Computed values

We ran HISS on ordered Hg<sub>0.2</sub>Zn<sub>0.8</sub>S<sub>0.6</sub>Te<sub>0.4</sub> in Cm and found that its electron effective mass m* is 0.16 m_e.

When a Li substitutional on Mg (14-fold site) in Sn<sub>2</sub>Mg<sub>6</sub>Ba in P4/mmm (substitution level 1/24) is calculated with r2SCAN+SOC, the substitution energy E<sub>sub</sub> is -0.25 eV.

When a neutral Ta-site vacancy (site 4 of 4) in VTa<sub>7</sub>C<sub>8</sub> in P-1 (32-atom supercell, elemental reference states) is calculated with PBEsol, the E<sub>f</sub> is 4.95 eV.

We ran ωB97X on γ-Ta<sub>2</sub>Ba<sub>4</sub>O<sub>9</sub> in P6<sub>3</sub>/m and found that its computed largest eigenvalue gap in the neighborhood of the Fermi level is 10.29 eV and its computed electronic gap between occupied and empty levels is 10.29 eV.

We ran PBEsol on the (110) surface of Zr5Fe4Co in P4/mmm (8.9 Å film) and found that its net magnetization is 0.12 μB/atom.

When Zn<sub>2</sub>Co<sub>3</sub>FeTi<sub>6</sub> in I4mm is calculated with PBEsol, the cell volume per atom is 13.3 A^3/atom.

We ran r2SCAN+D3(BJ) on an As substitutional on S (site 2 of 10) in VZr<sub>2</sub>Hf<sub>2</sub>S<sub>10</sub> in P3m1 (substitution level 1/30) (remark: doubtful: the moment doesn't fit the electron count, so bands are partly filled on this k-mesh) and found that its total spin moment per cell is 3.373 μ_B and its largest local spin magnetic moment μ<sub>spin</sub> is 1.344 μ_B.

We ran r2SCAN on Ag4Cu in I4/mmm and found that its density of states within about 0.4 eV of the Fermi energy is 0.251 states/eV per atom.

We ran PBEsol on a thin film exposing the (100) face of Al<sub>2</sub>VTi (~8 Å thick ({110} of the parent tetragonal lattice), outermost Al replaced by Ga) and found that its density of states within about 0.2 eV of the Fermi energy is 0.770 states/eV per atom.

When Si substituting for Al (next to 6 Al and 8 Ru) in Ru3AuAl4 in Pmmm (1 in 16) is calculated with r2SCAN+SOC (remark: doubtful: it includes the strain energy of another functional's geometry), the substitution energy E<sub>sub</sub> is 0.27 eV.

When BaSr7Pb2Te10 in Amm2 is calculated with HSE12s (remark: doubtful: it includes the strain energy of another functional's geometry), the energy relative to the composition-weighted average of Sr<sub>4</sub>PbTe<sub>5</sub> and Ba<sub>4</sub>PbTe<sub>5</sub> in their I4/mmm forms is 5.327 meV atom⁻¹.

When Ni<sub>4</sub>NbP<sub>2</sub> in P4<sub>2</sub>/mnm is calculated with HSE06, the computed bandgap energy is 0.00 eV.

We ran DD-r2SCANH on HgS in C2 and found that its computed bandgap energy is 2.18 eV. Experimentally, HgS (α (cinnabar), P3121) has a band gap of 2.03 eV (298 K, direct).

When La substituting for Sc (site 1 of 2) in Sc4InSnC2 in P-6m2 (1 in 16) is calculated with r2SCAN, the substitution energy E<sub>sub</sub> is 1.81 eV.

We ran PBEsol+SOC on PuSi in Pnma and found that its density of states within about 0.4 eV of the Fermi energy is 2.527 states/eV per atom, its largest local spin magnetic moment μ<sub>spin</sub> is 4.769 μ_B and its maximum absolute site-resolved orbital moment m<sub>orb</sub> is 2.443 μ_B.

When Co_{Cu} in SnCuYS3 in Ama2, orthorhombic (1/6 substitution) is calculated with HSE06, the computed largest eigenvalue gap in the neighborhood of the Fermi level is 1.620 eV, the computed electronic gap between occupied and empty levels is 1.620 eV, the total spin moment per cell is 2 μ_B and the largest local spin magnetic moment μ<sub>spin</sub> is 1.868 μ_B.

We ran PET-MAD-S 1.6 (machine-learned potential) on a Bi substitutional on Se (site 4 of 5) in ordered Cd<sub>0.2</sub>Hg<sub>0.6</sub>Zn<sub>0.2</sub>Se in Imm2 (substitution level 1/15) and found that its substitution energy E<sub>sub</sub> is 1.93 eV.

We ran PET-OMAD-S (machine-learned potential) on InSrClBr<sub>2</sub> in P2<sub>1</sub>/m and found that its bulk modulus B is 15 GPa.

When Cr<sub>2</sub>W<sub>2</sub>CN<sub>3</sub> in P-6m2 is calculated with r2SCAN, the lattice constant a is 2.792 Å and the c-axis length is 10.92 Å.

When Ta substituting for Zr in ZrPt5Sb in P4/mmm (1 in 4) is calculated with r2SCAN+SOC (remark: doubtful: it includes the strain energy of another functional's geometry), the substitution energy E<sub>sub</sub> is 1.61 eV.

When Si substituting for C in Zr2AuC in P63/mmc (1 in 8) is calculated with HSE06, the density of states within about 0.4 eV of the Fermi energy is 0.563 states/eV per atom.

We ran PBEsol on In3AlP2Sb2 in Pm and found that its density of states within about 0.4 eV of the Fermi energy is 0.029 states/eV per atom.

We ran vdW-DF2 on ZnMg<sub>4</sub>Ca<sub>2</sub> in R-3m and found that its cell volume per atom is 26.2 A^3/atom.

When the (110) CsIO<sub>3</sub> surface in Pmn2<sub>1</sub> (15.0 Å thin film) is calculated with HSE06, the E<sub>vac</sub> − E<sub>VBM</sub> is 6.56 eV.